* ZnTe (space group F-43m), (110) surface, 13.1 Å film: WC (remark: doubtful: it includes the strain energy of another functional's geometry) surface energy per unit area 0.4 J/m²; vs observed: surface energy 0.56 J/m² ((110) face, fracture energy, fracture experiments)
* ZrHfO4 (space group Pc), neutral vacancy on the O sublattice (site 4 of 4), 24-atom cell: HSE06@PBE computed largest energy gap near the Fermi level 3.249 eV, computed E_LUMO − E_HOMO 2.123 eV
* ZnCu3Mg2 (space group R-3m): PW91 DOS near E_F (about ±0.4 eV) 0.390 states/eV per atom
* (11-20) PbAl2CaSi surface (space group P3m1), 8.7 Å film: revPBE EA 3.1 eV
* Al2AsSb (space group P-4m2), S atom occupying an As lattice site, 1 in 8: PBEsol+D3(BJ) computed largest energy gap near the Fermi level 0.500 eV, computed E_LUMO − E_HOMO 0.000 eV
* GaInP2 (space group P3m1), Pb atom occupying an In lattice site (site 3 of 3), 1 in 9: DFT-LDA (remark: doubtful: it includes the strain energy of another functional's geometry) ΔE_sub 1.5 eV
* MoHfN2 (space group P-6m2), O atom occupying a N lattice site, 1 in 18: DFT-LDA (remark: doubtful: it includes the strain energy of another functional's geometry) ΔE_sub -0.6 eV
* (110) IrMnB4 surface (space group Pmm2), 4.8 Å film: PET-OMat-S (machine-learned potential) surface energy per unit area 1.7 J/m²
* ZrHfS2Te2 (space group P3m1): PBE+D3(BJ) DOS near E_F (about ±0.4 eV) 0.225 states/eV per atom, polycrystalline shear modulus in the Voigt-Reuss-Hill approximation 21.76 GPa, VRH Young's modulus 53.61 GPa, c11 92.96 GPa, c12 20.59 GPa, c13 13.37 GPa
* W2Ta, thin (10-10)-oriented layer, about 8 Å thick ({211} on the underlying cubic axes): r2SCAN meta-GGA DOS near E_F (about ±0.2 eV) 0.912 states/eV per atom
* Ti2ZrHfO8 (space group I-4): DFT (PBE) ΔH_f -3.2 eV atom⁻¹
* TaMnAl10 (space group P312), neutral Al vacancy (site 4 of 5), 36-atom cell, from the pure elements: DFT (PBEsol) defect formation enthalpy ΔH_f 1.4 eV
* SnSi3O8 (space group Cmmm), neutral vacancy on the O sublattice (next to 3 Si), 24-atom cell: HSE06 hybrid DFT computed largest energy gap near the Fermi level 3.354 eV, computed E_LUMO − E_HOMO 3.354 eV
* (11-20) Zn2AsBr surface (space group R3m), 8.1 Å film: PBEsol+D3(BJ) surface energy per unit area 0.5 J/m²
* GeSiO4 (space group C2221): DFT (PBEsol) mean clamped-ion dielectric constant 2.605, long-wavelength index of refraction (isotropic average) 1.614
* quartz-type GeO2: HSE06@PBE computed largest energy gap near the Fermi level 4.864 eV, computed E_LUMO − E_HOMO 4.864 eV; vs observed: band gap 6.6 eV (hexagonal, quartz type)
* MoSSe, Ta atom occupying a Mo lattice site in a sheet, 1 in 12: DFT (PBE) (remark: doubtful) EA 5.2 eV
* (001) YN surface (space group Fm-3m), 9.6 Å film: DFT-LDA EA 3.3 eV
* AlGa3As3Sb (space group Pmm2): PET-OMat-S (machine-learned potential) B_0 56 GPa
* (010) Ru2RbGe2 surface (space group Fddd), 8.0 Å film: MACE-MPA-0 (machine-learned potential) surface energy per unit area 1.1 J/m²
* SnGeO4 (space group Cmmm), (010) surface, 6.6 Å film: DFT (PBE) surface energy per unit area 0.8 J/m²
* MoTaCN (space group R3m), F atom occupying a C lattice site, 1 in 7: DFT (PBEsol) ΔE_sub -1.6 eV
* (10-10) PdMnGe surface (space group P-62m), 4.0 Å film: DFT (PBE) DOS near E_F (about ±0.2 eV) 0.586 states/eV per atom, spin polarisation near the Fermi level -36.29 %, maximum local spin moment 3.698 Bohr magnetons
* (11-20) NiCoGeSi3 surface (space group R3m), 3.9 Å film: r2SCAN+SOC DOS near E_F (about ±0.2 eV) 0.460 states/eV per atom